First-principles data

At the r2SCAN+rVV10 level, the reaction O-Ni(C5H5)* + H2 → O-NiH* + CpH (co-reactant's ligand exchange; following O-H* + NiCp2 → O-Ni(C5H5)* + CpH; the grafted Ni is bonded to one O of the surface) on SiO2(101) surface (α-cristobalite) bearing 4.9 OH/nm² as single silanols (1.63 nm² cell) shows a ΔE_ZPE of the intrinsic activation barrier (adsorbed state → TS) of 0.07 eV, a ZPE correction to the transition state energy, referenced to the separated reactants of 0.13 eV, a ΔZPE_ads before reaction of 0.06 eV and a zero-point energy correction to the reaction energy from the separated reactants to the separated products of 0.13 eV.